* hydroxylated h-La2O3(0001) with 10.0 OH nm⁻², surface O atom (bonded to H and 2 La, and to Al of the adsorbate; donating an H bond to O; 0.1 Å above the adsorbate-free surface's top heavy atom) beside the adsorbed product of the step O-H* + AlMe2(OiPr) → O-AlMe(OiPr)* + CH4, coverage 0.83 per nm²: HSE06 ΔSCF on r2SCAN+rVV10 geometries (remark: its lab check passed, but had no case like this; one of several forms of this termination; the surface is metastable, as it has a lower form; the product may have lower forms; a little less sure, as it converged slowly) BE(O 1s) relative to E_vac of the surface prior to adsorption (single-line experimental calibration) 535.14 eV